First-principles data

At the r²SCAN with semicore states level, an O atom (bonded to 1 In, 1 Ga and 1 Zn at 1.83 to 2.08 Å) in In-Ga-Zn oxide (amorphous, 3:1:2 metal atomic ratio) (sample 7, generated by quenching, no defect introduced) (remark: such values missed their lab check; a learned potential made the glass) shows a ¹⁷O quadrupole coupling constant (C_Q) of 5.06 MHz. At the HSE06 on r²SCAN geometries level, an O atom (neighbours Ga at 1.83 Å (which has 4 O), Zn at 1.93 Å (4 O), Zn at 1.98 Å (5 O); 3.64 Å from the defect) at an O vacancy holding one H (charge -1; as H on metal; the missing O was bonded to 1 In, 1 Ga and 1 Zn; nearest metals Ga at 1.4 Å, In at 1.7 Å, Zn at 2.2 Å, Zn at 3.3 Å and In at 3.5 Å) in glassy InGaZnO$_4$ (remark: such values missed their lab check; a learned potential made the glass; metals trap two of the electrons, and in HSE06 such forms are almost never as stable as charge +1) shows a ¹⁷O quadrupole coupling constant (C_Q) of 4.58 MHz and an electric field gradient asymmetry parameter of 0.39. According to r2SCAN, an O atom (neighbours Ga at 1.85 Å (which has 4 O), Zn at 1.92 Å (4 O), Zn at 2.15 Å (4 O), Zn at 2.19 Å (4 O); 3.6 Å from the defect) at an O vacancy holding one H (charge -1; as H on metal; the missing O was bonded to 1 In, 1 Ga and 1 Zn; nearest metals Ga at 1.8 Å, Zn at 2.0 Å, In at 2.5 Å, Zn at 3.0 Å and Zn at 3.3 Å) in In-Ga-Zn oxide (amorphous, 2:1:2 metal atomic ratio) (remark: such values missed their lab check; a learned potential made the glass; it may ionize in a larger cell; metals trap two of the electrons, and in HSE06 such forms are almost never as stable as charge +1; includes a lasting rearrangement of the glass) has a ¹⁷O quadrupole coupling constant (C_Q) of -3.27 MHz and an electric field gradient asymmetry parameter of 0.28. According to HSE06 on r²SCAN geometries, an O atom (bonded to 3 Ga; 2.56 Å from the defect) at an O vacancy (charge 0; the missing O was bonded to 3 Ga; nearest metals Ga at 1.5 Å, Ga at 1.7 Å, Ga at 2.0 Å, Ga at 2.8 Å and Ga at 3.1 Å) in glassy Ga$_2$O$_3$ (remark: such values missed their lab check; a learned potential made the glass) has a ¹⁷O quadrupole coupling constant (C_Q) of 6.96 MHz. At the HSE06 on r²SCAN geometries level, an O atom (bonded to 1 In and 3 Zn; 3.90 Å from the defect) at interstitial H (charge +1; as a hydroxyl; nearest metals Zn at 2.3 Å, Zn at 2.3 Å, Zn at 2.7 Å, Zn at 2.7 Å and Ga at 2.8 Å) in In-Ga-Zn oxide (amorphous, 2:1:3 metal atomic ratio) (remark: such values missed their lab check; a learned potential made the glass) shows a ¹⁷O quadrupole coupling constant (C_Q) of -2.30 MHz. According to HSE06 on r²SCAN geometries, an O atom (bonded to 3 In; 2.86 Å from the defect) at interstitial H (charge -1; as H on metal; nearest metals In at 1.8 Å, In at 2.0 Å, In at 2.8 Å, In at 3.2 Å and In at 3.3 Å) in glassy In$_2$O$_3$ (remark: such values missed their lab check; a learned potential made the glass; usually not the lowest form at this charge; the sign means little, as η is near 1) has a ¹⁷O quadrupole coupling constant (C_Q) of 6.10 MHz. At the HSE06 on r²SCAN geometries level, an O atom (bonded to 2 In and 1 Ga; 3.97 Å from the defect) at interstitial H (charge -1; as H on metal; nearest metals In at 1.8 Å, Ga at 2.1 Å, Ga at 3.1 Å, Ga at 3.4 Å and Ga at 3.7 Å) in amorphous In-Ga-O with In:Ga = 1:2 (remark: such values missed their lab check; a learned potential made the glass; usually not the lowest form at this charge) shows a ¹⁷O quadrupole coupling constant (C_Q) of 4.51 MHz. At the r2SCAN level, an O atom (bonded to 1 In, 1 Ga and 1 Zn; 2.56 Å from the defect) at an O vacancy holding one H (charge +1; as H on metal; the missing O was bonded to 1 Ga and 3 Zn; nearest metals Ga at 1.7 Å, Zn at 2.1 Å, Zn at 2.1 Å, Zn at 2.3 Å and Ga at 3.0 Å) in amorphous In-Ga-Zn oxide (In:Ga:Zn = 1:3:2) (remark: such values missed their lab check; a learned potential made the glass) shows a ¹⁷O quadrupole coupling constant (C_Q) of 1.97 MHz and an electric field gradient asymmetry parameter of 0.79. According to r²SCAN with semicore states, an O atom (bonded to 2 In and 2 Ga at 1.91 to 2.42 Å) in amorphous In-Ga-O with In:Ga = 3:1 (sample 3, generated by quenching, no defect introduced) (remark: such values missed their lab check; a learned potential made the glass) has a ¹⁷O quadrupole coupling constant (C_Q) of -3.23 MHz. At the LAK on r²SCAN geometries level, an O atom (bonded to 3 In and 1 Ga; 3.21 Å from the defect) at interstitial H (charge +1; as a hydroxyl; nearest metals In at 2.5 Å, In at 2.6 Å, In at 2.8 Å, In at 2.9 Å and In at 2.9 Å) in amorphous In-Ga-Zn oxide (In:Ga:Zn = 10:1:1) (remark: such values missed their lab check; a learned potential made the glass; the structure isn't a minimum in HSE06; includes a lasting rearrangement of the glass) shows a ¹⁷O quadrupole coupling constant (C_Q) of 1.27 MHz. At the HSE06 on r²SCAN geometries level, an O atom (neighbours Ga at 1.90 Å (which has 5 O), Ga at 1.99 Å (4 O), In at 2.13 Å (6 O), In at 2.43 Å (6 O); 2.79 Å from the defect) at an O vacancy (charge +2; the missing O was bonded to 1 In and 2 Ga; nearest metals Ga at 2.3 Å, Ga at 2.4 Å, In at 2.4 Å, Ga at 3.1 Å and Ga at 3.1 Å) in amorphous In-Ga-O with In:Ga = 2:1 (remark: such values missed their lab check; a learned potential made the glass; the structure isn't a minimum in HSE06; includes a lasting rearrangement of the glass) shows a ¹⁷O quadrupole coupling constant (C_Q) of -3.15 MHz and an electric field gradient asymmetry parameter of 0.42. According to r2SCAN, an O atom (neighbours Zn at 1.97 Å (which has 4 O), Zn at 1.99 Å (4 O), Ga at 2.06 Å (5 O), Zn at 2.11 Å (5 O); 2.62 Å from the defect) at an O vacancy (charge +2; the missing O was bonded to 4 Zn; nearest metals Zn at 2.2 Å, Zn at 2.6 Å, Zn at 3.0 Å, Ga at 3.1 Å and Zn at 3.2 Å) in amorphous Ga-Zn-O with Ga:Zn = 1:2 (remark: such values missed their lab check; a learned potential made the glass; the sign means little, as η is near 1) has a ¹⁷O quadrupole coupling constant (C_Q) of 2.40 MHz and an electric field gradient asymmetry parameter of 0.95. At the HSE06 on r²SCAN geometries level, an O atom (bonded to 3 In and 1 Zn; 3.59 Å from the defect) at interstitial H (charge +1; as a hydroxyl; nearest metals Ga at 2.3 Å, Zn at 2.4 Å, Ga at 2.7 Å, Zn at 2.9 Å and Ga at 3.6 Å) in In-Ga-Zn oxide (amorphous, 1:1:2 metal atomic ratio) (remark: such values missed their lab check; a learned potential made the glass) shows a ¹⁷O quadrupole coupling constant (C_Q) of 3.33 MHz. At the HSE06 on r²SCAN geometries level, an O atom (bonded to 1 In and 3 Ga at 1.86 to 2.61 Å) in In-Ga-Zn oxide (amorphous, 2:2:1 metal atomic ratio) (sample 6, generated by quenching, no defect introduced) (remark: such values missed their lab check; a learned potential made the glass) shows a ¹⁷O quadrupole coupling constant (C_Q) of 4.73 MHz. At the HSE06 on r²SCAN geometries level, an O atom (bonded to 4 Zn; 3.35 Å from the defect) at an O vacancy holding one H (charge +1; as H on metal; the missing O was bonded to 3 In and 1 Zn; nearest metals Zn at 1.9 Å, In at 2.2 Å, In at 2.6 Å, In at 2.7 Å and Zn at 2.7 Å) in amorphous In-Zn-O with In:Zn = 1:1 (remark: such values missed their lab check; a learned potential made the glass; the sign means little, as η is near 1) shows a ¹⁷O quadrupole coupling constant (C_Q) of 2.37 MHz. At the HSE06 on r²SCAN geometries level, an O atom (bonded to 3 In and 1 Zn; 2.36 Å from the defect) at an O vacancy (charge 0; the missing O was bonded to 3 In; nearest metals In at 2.0 Å, Zn at 2.2 Å, In at 2.4 Å, In at 2.5 Å and In at 2.9 Å) in In-Ga-Zn oxide (amorphous, 5:1:3 metal atomic ratio) (remark: such values missed their lab check; a learned potential made the glass; the structure isn't a minimum in HSE06; it may ionize in a larger cell) shows a ¹⁷O quadrupole coupling constant (C_Q) of 1.90 MHz.